First-principles data

r2SCAN+rVV10 predicts that W5Cu (space group P4/mmm) has a formation enthalpy of 0.22 eV/atom.
SevenNet-l3i5+D3(BJ) (machine-learned potential) gives monoclinic ordered K₀.₄Na₀.₆Br (space group No. 12) a formation enthalpy of -1.84 eV/atom.